Q: What does BEEF-vdW give for ordered Sn0.4Si0.6 (#166)?
A: The volume per atom is 26.5 A^3/atom.

Q: What does DFT-HSE06 give for HfSiW (#129)?
A: The volume per atom is 16.8 A^3/atom.

Task: estimate the SevenNet-l3i5 (machine-learned potential) result for Sb3Se2 (R-3m) (-1.2% biaxial strain in the (0001) plane).
Answer: volume per atom 28.5 A^3/atom

Task: estimate the DFT-PBEsol result for CNTi2V2 (#44).
Answer: volume per atom 11.7 A^3/atom

Q: What does HSE12s give for In2Sc2Ni (Fmmm) (remark: doubtful: the k-mesh, or the interpolation on it, may be too coarse)?
A: The volume per atom is 20.5 A^3/atom.

Task: estimate the DFT-r2SCAN result for CdCu4O6Zn (#25).
Answer: volume per atom 10.9 A^3/atom

Q: What does DFT-r2SCAN give for MgInZr8Au2 (I4/mmm)?
A: The volume per atom is 22.0 A^3/atom.

Q: What does vdW-DF2 give for Al2AuNi (#160)?
A: The volume per atom is 16.7 A^3/atom.